{"formula": "ferroelectric o-phase (Pca21) ZrO2 (001) layer between two grounded Mo (110) contacts", "case": "8 cation planes thick, bcc Mo strained to fit the film, abrupt single-domain model, polarization counted from cubic fluorite, polarized from bottom to top, with one O moved from the film's outermost layer into the electrode at the top interface, one per 80 Å², neutral cell", "xc": "PBEsol on r²SCAN+rVV10 geometries", "remark": "the same calculation in r2SCAN+rVV10 missed its lab check", "energy to move that O into the electrode [eV]": 2.21}